{"formula": "Sn5PbPt3", "sg": "P4/nmm, #129", "xc": "r2SCAN", "bulk modulus B0 [GPa]": 99}
{"formula": "OsSc2", "sg": "I4/mmm, #139", "xc": "r2SCAN", "bulk modulus B0 [GPa]": 82}
{"formula": "CoSbTe", "sg": "P2_1/c, #14", "xc": "r2SCAN", "bulk modulus B0 [GPa]": 99}
{"formula": "Mn8Ca6Na2H3Si15BO45", "sg": "P1, #1", "xc": "r²SCAN+U", "bulk modulus B0 [GPa]": 87}
{"formula": "Ga2C3N6", "sg": "R-3c, #167", "xc": "r2SCAN", "bulk modulus B0 [GPa]": 103}
{"formula": "Al2HgLi2S5", "sg": "C222_1, #20", "xc": "r2SCAN", "bulk modulus B0 [GPa]": 51}
{"formula": "MnO(SO4)", "sg": "C2/c", "xc": "r²SCAN+U+rVV10", "bulk modulus B0 [GPa]": 95}
{"formula": "B2 RuTi", "xc": "r2SCAN", "bulk modulus B0 [GPa]": 230}